Simulation summary

* ordered TaGa0.75Al0.25 in Pmm2, uniaxial [001] strain of +1.5%: HISS+SOC computed energy gap 0.00 eV
* C14H14N4O6 in P-1: r2SCAN+D3(BJ) conduction-band effective mass 4.33 m0
* In2Al5As6Sb in R3m: r2SCAN volume 25.2 Å³/atom
* Ti3Sn in Pm-3m, +1.2% biaxial strain parallel to (110): rev-vdW-DF2 N(E) within ~0.2 eV of EF 1.526 states/eV per atom, mean carrier speed at the Fermi energy 1.823 10⁵ m/s, total energy per atom referenced to zero strain 3.170 meV atom⁻¹, ⟨σ∥⟩ (tension positive) 2.687 GPa
* Sr2ScO3F in P4/nmm: LAK computed direct band gap 4.404 eV
* Cu4P3Se4 in P-1: PBEsol E_form -0.14 eV atom⁻¹
* C6H12N3OP in R3m, at a pressure of 2 GPa: HSE06+D3 computed direct band gap 5.607 eV, reciprocal of the direction-averaged inverse hole effective mass 1.818 m0
* Pb3Ge5Se2Te6 in Cm: PBEsol computed energy gap 0.26 eV
* ordered In0.5Ga0.5P0.5As0.5 in Pm: r2SCAN volume 24.2 Å³/atom
* MgNb2O5 in Cmcm: LDA (remark: doubtful: it includes the strain energy of another functional's geometry) E_form -2.87 eV atom⁻¹
* Sc3Ag3VSe8 in R-3m: HSE06 computed energy gap 0.00 eV
* ordered Ga0.5Al1.5NP in P3m1, +1.5% biaxial strain parallel to (11-20): r2SCAN volume 15.6 Å³/atom
* Pt3TiTeSe7 in Cm, +0.8% biaxial strain parallel to (001): r2SCAN+D3(BJ) N(E) within ~0.4 eV of EF 0.181 states/eV per atom, total energy per atom referenced to zero strain 0.581 meV atom⁻¹, ⟨σ∥⟩ (tension positive) 0.601 GPa
* Ge3Sn3Se5Te in C2/m: HSE06 computed energy gap 0.00 eV
* ordered Ge0.5Si0.5O2 in I4_1md, +3% (001) biaxial strain, out-of-plane dimension fixed: QSGW computed energy gap 6.45 eV
* Rh2CuAl3 in P4/mmm: SevenNet-l3i5 (machine-learned potential) shear modulus (VRH average) 26.28 GPa, aggregate Young's modulus Y (VRH) 74.98 GPa, elastic constant C11 178.5 GPa, elastic constant C12 176.5 GPa, elastic constant C13 156.7 GPa, elastic constant C33 195.3 GPa
* Ir5NiSe8 in F-43m: PBEsol E_form -0.20 eV atom⁻¹
* Bi2O2Te in I4/mmm, +1% [110] uniaxial strain, lateral dimensions fixed: TM N(E) within ~0.2 eV of EF 0.051 states/eV per atom
* ordered TiW0.5Mo0.5Co4 in P3m1, at a pressure of 6 GPa: PBEsol N(E) within ~0.4 eV of EF 1.408 states/eV per atom, spin polarization near EF -10.03 %, largest single-site spin moment (m_max) 0.675 μB
* Na3ScF6 in Fm-3m: rSCAN computed energy gap 6.60 eV
* Ba2MnP2O8 in C2/m, -0.8% biaxial strain parallel to (001): r2SCAN (remark: doubtful) reciprocal of the direction-averaged inverse hole effective mass 1.976 m0
* HfPtS2Se2 in Cm: optB88-vdW (remark: without LO-TO splitting) ω_max(Γ) 351 cm⁻¹
* ordered Ba0.5Sr0.5F in R-3m: PBEsol E_form -2.90 eV atom⁻¹
* Au2Mg in P6_3/mmc: SevenNet-l3i5 (machine-learned potential) (remark: without LO-TO splitting) ω_max(Γ) 226 cm⁻¹